At the r²SCAN+rVV10 level, Sr-åkermanite (MgSr2Si2O7) shows an E_form of -3.29 eV/atom. Experiment gives it a formation enthalpy of -921.74 kcal/mol (298 K). According to PBE0, GaAl3N4 in Pm has an E_form of -1.28 eV/atom.